Crystal, System, Functional, Remark, Vertical transition level for charge -2 to -3 above the VBM of 4H-SiC [eV], E_relax after vertical transition (-2 → -3) [eV], Vertical transition level for charge -3 to -2 above the VBM of 4H-SiC [eV], E_relax after vertical transition (-3 → -2) [eV], Mass-weighted structural difference between the equilibrium geometries in charge states -2 and -3 [amu^½ Å]
Si vacancy near the interface of SiO2 on 4H-SiC(11-20), "3.8 Å past interface 2 into 4H-SiC, position bonded to 4 carbon atoms", DFT-HSE06, one site in one model; this method missed its lab check, 3.20, 0.38, 2.45, 0.36, 0.9